{"compound": "a-Al2O3 (7.2 OH/nm²)", "system": "trichloro(propyl)silane adsorbed, 1.11 nm² cell, gas at 10 Pa", "method": "transition-state theory on rev-vdW-DF2//r²SCAN+rVV10", "remark": "not checked against measurements; includes a surface proton's move; one patch of a glass that a learned potential made; the slab has a lower form", "log10(equilibrium coverage) of the molecularly adsorbed species at 250 °C, as a fraction of sites and with reactions neglected": -9.2}